[r²SCAN] PaHfC2 in R-3m: incompressibility = 215 GPa
[r²SCAN] BaYAgSeS2 in P21/m: incompressibility = 50 GPa